Calculated properties

r²SCAN predicts that monoclinic Pt₂ZnGe (P2₁/m) has a lattice parameter along the a axis of 5.475 Å, a b-axis lattice constant of 3.801 Å, a lattice parameter c of 6.469 Å, a calculated density of 13.03 g/cm^3, a ⟨dNN⟩ of 2.534 Å and a mean Ge–neighbor distance (6 nearest neighbors) of 2.524 Å.
r²SCAN predicts that triclinic CsSnSe₃ (P1̄) has a lattice parameter along the a axis of 7.160 Å, a b-axis lattice constant of 7.692 Å, a lattice parameter c of 8.084 Å, a calculated density of 4.460 g/cm^3, a ⟨dNN⟩ of 2.752 Å and a mean Sn–neighbor distance (5 nearest neighbors) of 2.643 Å. In the lab, it shows a density of 4.762 g/cm³ (triclinic, single crystal, X-ray density).
r²SCAN gives a Se dopant on an As site (SeAs) in monoclinic Sc₃AsTe₃ (P2₁/m) (sublattice concentration 1/4) a lattice parameter along the a axis of 8.195 Å, a b-axis lattice constant of 4.039 Å, a lattice parameter c of 11.46 Å, an average distance from the dopant site to its 6 nearest neighbors of 2.844 Å and a relative change in mean atomic volume of 0.075 %.
GGA-PBEsol predicts that a thin (110)-oriented layer of MgSc₃Pd₂ (~12 Å thick) has a lattice parameter along the a axis of 4.741 Å, a b-axis lattice constant of 10.14 Å, a ⟨dNN⟩ of 2.777 Å and a thickness between the outermost atoms of 9.648 Å.
r²SCAN predicts that a Sb dopant on a Te site (SbTe) in rhombohedral KYTe₂ (R3̄m) (sublattice concentration 1/14) has a lattice parameter along the a axis of 4.471 Å, a lattice parameter c of 24.73 Å, an average distance from the dopant site to its 6 nearest neighbors of 3.290 Å and a relative change in mean atomic volume of -0.071 %.
GGA-PBEsol gives a Pt dopant on a Ni site (PtNi) (next to 4 Ni and 8 Zn) in tetragonal FeNi₄Zn₃ (P4/mmm) (dopant: Pt, 12.5%) a lattice parameter along the a axis of 2.626 Å, a lattice parameter c of 13.53 Å, an average distance from the dopant site to its 12 nearest neighbors of 2.606 Å and a relative change in mean atomic volume of 3.131 %.
r²SCAN gives Pd3Ag13 (Amm2) a lattice parameter along the a axis of 8.206 Å, a b-axis lattice constant of 7.944 Å and a lattice parameter c of 8.221 Å.
GGA-PBEsol predicts that monoclinic AgCoF₄ (P2/m) has a lattice parameter along the a axis of 5.084 Å, a b-axis lattice constant of 3.116 Å and a lattice parameter c of 5.117 Å.
r²SCAN gives hexagonal SrPtZn (P6̄m2) a lattice parameter along the a axis of 4.351 Å, a lattice parameter c of 4.318 Å, a calculated density of 8.165 g/cm^3, a ⟨dNN⟩ of 2.779 Å and a shortest interatomic distance of 2.512 Å.
r²SCAN predicts that a Cu dopant on a Cd site (CuCd) in orthorhombic ordered Cd₀.₂₅Zn₀.₇₅O (Pmn2₁) (sublattice concentration 1/4) has a lattice parameter along the a axis of 6.553 Å, a b-axis lattice constant of 5.750 Å, a lattice parameter c of 5.318 Å, an average distance from the dopant site to its 4 nearest neighbors of 2.005 Å and a relative change in mean atomic volume of -2.062 %.
r²SCAN predicts that monoclinic ScCu₂InO₄ (C2/m) has a lattice parameter along the a axis of 11.61 Å, a b-axis lattice constant of 3.260 Å and a lattice parameter c of 11.32 Å.
r²SCAN predicts that triclinic Fe₁₃Si₂ (P1̄) has a lattice parameter along the a axis of 4.039 Å, a b-axis lattice constant of 6.393 Å and a lattice parameter c of 7.315 Å.
r²SCAN gives a Mn dopant on a Ta site (MnTa) in tetragonal TaP (I4₁md) (dopant: Mn, 5.56%) a lattice parameter along the a axis of 3.319 Å, a lattice parameter c of 11.41 Å, an average distance from the dopant site to its 6 nearest neighbors of 2.524 Å and a relative change in mean atomic volume of -0.225 %.
r²SCAN gives a Fe dopant on a Cd site (FeCd) in zinc-blende CdS (F4̄3m) (sublattice concentration 1/16) a lattice parameter along the a axis of 5.851 Å, an average distance from the dopant site to its 4 nearest neighbors of 2.353 Å and a relative change in mean atomic volume of -1.620 %.
r²SCAN gives trigonal MgPb₃Sn₂Se₆ (P3m1) a lattice parameter along the a axis of 4.242 Å and a lattice parameter c of 20.98 Å.
r²SCAN predicts that As substituting for Si (site 1 of 2) in Hf5Si4 (P41212) (1 in 16) has a lattice parameter along the a axis of 7.040 Å, a lattice parameter c of 12.85 Å, an average distance from the dopant site to its 9 nearest neighbors of 2.770 Å and a relative change in mean atomic volume of 0.178 %.
r²SCAN predicts that monoclinic ordered Cs₀.₂₅Rb₀.₂₅K₀.₅Cl (P2/m) has a lattice parameter along the a axis of 8.008 Å, a b-axis lattice constant of 4.614 Å and a lattice parameter c of 8.075 Å.
GGA-PBEsol predicts that a Ga dopant on a Se site (GaSe) (4-fold site) in monoclinic Bi₂Se₃O₁₀ (C2/c) (sublattice concentration 1/6) has a lattice parameter along the a axis of 14.59 Å, a b-axis lattice constant of 8.038 Å, a lattice parameter c of 7.714 Å, an average distance from the dopant site to its 4 nearest neighbors of 1.856 Å and a relative change in mean atomic volume of -1.929 %.
r²SCAN gives a Te dopant on a Se site (TeSe) (next to 4 Cd) in trigonal Mg₂Cd₄S₃Se₃ (P3m1) (sublattice concentration 1/12) a lattice parameter along the a axis of 4.220 Å, a lattice parameter c of 20.58 Å, an average distance from the dopant site to its 4 nearest neighbors of 2.764 Å and a relative change in mean atomic volume of 0.909 %.
r²SCAN predicts that a sheet of ScAgP2Se6 has a lattice parameter along the a axis of 6.503 Å and a thickness between the outermost atoms of 3.504 Å.
r2SCAN+rVV10 gives rhombohedral CoCl₃ (R3̄) a lattice parameter along the a axis of 5.714 Å, a lattice parameter c of 16.80 Å, a calculated density of 3.466 g/cm^3, a ⟨dNN⟩ of 2.236 Å and an average spacing between adjacent layers of 5.602 Å.
GGA-PBEsol gives a Cr dopant on a vanadium site (Cr_V) in hexagonal Zr₂VFe₃ (P6₃/mmc) (sublattice concentration 1/6) a lattice parameter along the a axis of 5.004 Å, a lattice parameter c of 7.757 Å, an average distance from the dopant site to its 6 nearest neighbors of 2.417 Å and a relative change in mean atomic volume of -0.367 %.
r²SCAN gives a Zr dopant on a Hf site (ZrHf) in hexagonal Hf₂Mo₃Si (P6₃/mmc) (dopant: Zr, 8.33%) a lattice parameter along the a axis of 5.260 Å, a lattice parameter c of 8.606 Å, an average distance from the dopant site to its 16 nearest neighbors of 3.122 Å and a relative change in mean atomic volume of 0.122 %.
r²SCAN predicts that rhombohedral Cd₅Zn₂Se₇ (R3m) has a lattice parameter along the a axis of 4.232 Å and a lattice parameter c of 73.21 Å.